Calculated properties

NbPd6Cu (P4/mmm), neutral Vac_Pd (next to 4 Nb and 8 Pd), 32-atom cell | LDA | density of states within about 0.4 eV of the Fermi energy 0.740 states/eV per atom
ordered GaAs0.5Sb0.5 (Pmn21), Si_Ga (next to 1 As and 3 Sb), 1 in 16 | PET-OMat-S+D3(BJ) (machine-learned potential) | substitution energy E_sub 0.84 eV
Ni2CuS6 (C2/m) | HSE06+D3(BJ) | enthalpy of formation -0.33 eV/atom
Ti6RuSi11 (P1), close pair | r2SCAN | density of states within about 0.4 eV of the Fermi energy 0.452 states/eV per atom